Simulation summary

Compound & Symmetry & Case & Theory & Electron affinity [eV] \\
\hline
monoclinic AlScN2(010) surface & C2/m & film thickness 4.5 Å & HSE06 & 2.97 \\